orthorhombic Ga2CdAu [Cmcm] by DFT-PBEsol -> ΔEf -0.14 eV per atom
hexagonal GaInAl4N2 [P-6m2] by PET-OMat-S (machine-learned potential) -> ΔEf -0.33 eV per atom